{"formula": "dried amorphous SiO2, with strained, exposed Si and 1.4 free OH per nm²", "case": "(dimethylamino)trimethylsilane adsorbed, 1.45 nm² cell", "xc": "r²SCAN+rVV10", "remark": "one patch of a glass that a learned potential made; the slab has a lower form", "shortest distance from the molecule's N to the surface's Si [Å]": 1.94, "adsorption-induced elongation of the molecule's longest-stretched Si-N bond [%]": 7, "net molecular charge in the adsorbed state (Bader partitioning) [e]": 0.09}